Within LAK on r²SCAN geometries, a Ga atom (with a share of the trapped electrons; neighbours O at 1.83 and 1.90 Å; H at 1.65 Å; nearest metal In at 2.86 Å; 1.37 Å from the defect) at an O vacancy with one H 2.3 Å away (charge -1; as H on metal; the missing O was bonded to 2 In and 1 Ga; the metals nearest to the vacant site are Ga at 1.4 Å, In at 1.8 Å, In at 2.2 Å, Ga at 3.3 Å and Zn at 3.5 Å) in amorphous InGaZnO4 (cooled at 3 K/ps) (remark: such values missed their lab check; a learned potential made the glass; metals trap two of the electrons, and in HSE06 such forms are almost never as stable as charge +1) is found to have a ⁷¹Ga quadrupole coupling constant (C_Q) of 11.7 MHz and a η (EFG) of 0.51.
Within r²SCAN, a Ga atom (bonded to 5 O at 1.85 to 2.29 Å) in amorphous In-Ga-Zn-O (In:Ga:Zn = 2:3:1) (quenched, defect-free, sample ID 8) (remark: such values missed their lab check; a learned potential made the glass) is found to have a ⁷¹Ga quadrupole coupling constant (C_Q) of 25.9 MHz and a η (EFG) of 0.39.
Within HSE06 on r²SCAN geometries, a Ga atom (neighbours O at 1.83, 1.84 and 1.89 Å; H at 1.56 Å; nearest metal Ga at 3.12 Å; 1.5 Å from the defect) at an O vacancy holding two H (charge +2; as one H on metal and a hydroxyl; the missing O was bonded to 3 Ga; nearest metals Ga at 1.5 Å, Zn at 2.9 Å, Ga at 3.0 Å, Ga at 3.0 Å and Ga at 3.0 Å) in amorphous In-Ga-Zn-O (In:Ga:Zn = 1:4:1) (remark: such values missed their lab check; a learned potential made the glass; includes a lasting rearrangement of the glass) is found to have a ⁷¹Ga quadrupole coupling constant (C_Q) of -20.0 MHz and a η (EFG) of 0.45.
Within HSE06 on r²SCAN geometries, a Ga atom (bonded to 4 O at 1.81 to 1.86 Å) in amorphous In-Ga-Zn-O (In:Ga:Zn = 2:1:3) (quenched, defect-free, sample ID 7) (remark: such values missed their lab check; a learned potential made the glass) is found to have a ⁷¹Ga quadrupole coupling constant (C_Q) of 10.1 MHz.
A Ga atom (bonded to 4 O; 3.86 Å from the defect) at an O vacancy holding two H (charge 0; as two H on metals; the missing O was bonded to 2 Ga and 1 Zn; nearest metals Ga at 1.8 Å, Zn at 2.0 Å, Zn at 3.0 Å, Zn at 3.1 Å and Ga at 3.2 Å) in amorphous Ga-Zn oxide (Ga:Zn = 1:1) was studied in HSE06 on r²SCAN geometries (remark: such values missed their lab check; a learned potential made the glass; includes a lasting rearrangement of the glass), where its ⁷¹Ga quadrupole coupling constant (C_Q) equals 5.5 MHz.
A Ga atom (bonded to 6 O at 1.90 to 2.29 Å) in amorphous In-Ga-Zn-O (In:Ga:Zn = 1:2:1) (quenched, defect-free, sample ID 8) was studied in HSE06 on r²SCAN geometries (remark: such values missed their lab check; a learned potential made the glass), where its ⁷¹Ga quadrupole coupling constant (C_Q) equals 22.6 MHz.
Within HSE06 on r²SCAN geometries, a Ga atom (bonded to 5 O; to 6 O without the defect; 3.64 Å from the defect) at interstitial H (charge -1; as a hydroxyl; nearest metals Ga at 2.5 Å, Ga at 2.6 Å, Ga at 2.9 Å, Ga at 3.2 Å and Ga at 3.2 Å) in amorphous Ga2O3 (a-Ga2O3) (remark: such values missed their lab check; a learned potential made the glass; it may ionize in a larger cell; metals trap two of the electrons) is found to have a ⁷¹Ga quadrupole coupling constant (C_Q) of 18.2 MHz.
A Ga atom (bonded to 5 O at 1.86 to 2.14 Å) in amorphous In-Ga oxide (In:Ga = 1:5) (defect-free, quenched sample 6) was studied in HSE06 on r²SCAN geometries (remark: such values missed their lab check; a learned potential made the glass), where its ⁷¹Ga quadrupole coupling constant (C_Q) equals -16.6 MHz.
Within HSE06 on r²SCAN geometries, a Ga atom (bonded to 4 O at 1.81 to 1.95 Å) in amorphous In-Ga-Zn-O (In:Ga:Zn = 3:1:1) (quenched, defect-free, sample ID 6) (remark: such values missed their lab check; a learned potential made the glass) is found to have a ⁷¹Ga quadrupole coupling constant (C_Q) of 24.1 MHz.
A Ga atom (bonded to 4 O; 3.96 Å from the defect) at interstitial H (charge -1; as a hydroxyl; nearest metals Zn at 2.5 Å, Zn at 2.5 Å, Zn at 3.3 Å, Zn at 3.4 Å and Zn at 3.6 Å) in non-crystalline Ga-Zn oxide of metal composition Ga:Zn = 1:5 was studied in HSE06 on r²SCAN geometries (remark: such values missed their lab check; a learned potential made the glass; it may ionize in a larger cell; metals trap two of the electrons, and in HSE06 such forms are almost never as stable as charge +1), where its ⁷¹Ga quadrupole coupling constant (C_Q) equals 13.6 MHz.
A Ga atom (bonded to 5 O; 3.83 Å from the defect) at an O vacancy holding one H (charge -1; as H on metal; the missing O was bonded to 2 In and 2 Zn; nearest metals In at 2.0 Å, Zn at 2.0 Å, In at 2.1 Å, Zn at 2.3 Å and Ga at 3.4 Å) in amorphous In-Ga-Zn-O (In:Ga:Zn = 2:1:2) was studied in r²SCAN (remark: such values missed their lab check; a learned potential made the glass; it may ionize in a larger cell; metals trap two of the electrons, and in HSE06 such forms are almost never as stable as charge +1; the sign means little, as η is near 1), where its ⁷¹Ga quadrupole coupling constant (C_Q) equals -15.8 MHz and its η (EFG) equals 0.91.
A Ga atom (bonded to 4 O at 1.77 to 1.88 Å) in amorphous Ga-Zn oxide (Ga:Zn = 5:1) (defect-free, quenched sample 7) was studied in HSE06 on r²SCAN geometries (remark: such values missed their lab check; a learned potential made the glass), where its ⁷¹Ga quadrupole coupling constant (C_Q) equals -22.1 MHz.
Within LAK on r²SCAN geometries, a Ga atom (bonded to 4 O; 2.70 Å from the defect) at an O vacancy (charge +2; the missing O was bonded to 1 Ga and 3 Zn; nearest metals Zn at 2.2 Å, Zn at 2.3 Å, Zn at 2.3 Å, Ga at 2.7 Å and Zn at 3.2 Å) in amorphous In-Ga-Zn-O (In:Ga:Zn = 1:1:2) (remark: such values missed their lab check; a learned potential made the glass) is found to have a ⁷¹Ga quadrupole coupling constant (C_Q) of -23.1 MHz.
A Ga atom (bonded to 5 O at 1.89 to 1.98 Å) in amorphous In-Ga oxide (In:Ga = 2:1) (defect-free, quenched sample 8) was studied in r²SCAN (remark: such values missed their lab check; a learned potential made the glass), where its ⁷¹Ga quadrupole coupling constant (C_Q) equals -10.5 MHz and its η (EFG) equals 0.73.
Within LAK on r²SCAN geometries, a Ga atom (bonded to 5 O; 3.54 Å from the defect) at an O vacancy (charge +2; the missing O was bonded to 2 Ga and 1 Zn; nearest metals Ga at 2.1 Å, Zn at 2.1 Å, Ga at 2.5 Å, Zn at 2.8 Å and Ga at 3.1 Å) in non-crystalline Ga-Zn oxide of metal composition Ga:Zn = 2:1 (remark: such values missed their lab check; a learned potential made the glass; includes a lasting rearrangement of the glass) is found to have a ⁷¹Ga quadrupole coupling constant (C_Q) of 31.9 MHz.
A Ga atom (bonded to 4 O at 1.84 to 1.89 Å) (the lower in coupling of 2 such) in non-crystalline In-Ga oxide of metal composition In:Ga = 1:2 (quenched, defect-free, sample ID 4) was studied in r²SCAN (remark: such values missed their lab check; a learned potential made the glass), where its ⁷¹Ga quadrupole coupling constant (C_Q) equals -8.1 MHz and its η (EFG) equals 0.85.